According to DD-r2SCANH, In4S4TeSe in Imm2 has a calculated E_g of 3.06 eV.
At the SevenNet-0 (machine-learned potential) level, LaSc2AlN4 in Pmmm shows a lowest Γ-point phonon frequency excluding acoustic modes (imaginary reported as negative) of -260.8 cm⁻¹.
According to MGGAC, NiAgTe in F-43m has a density of states N(E) averaged over approximately E_F ± 0.2 eV of 0.633 states/eV per atom and an average band velocity magnitude at E_F of 5.132 10⁵ m/s.
At the HSE06 hybrid DFT level, HfSi2GeO8 in Cmm2 shows a calculated E_g of 4.65 eV.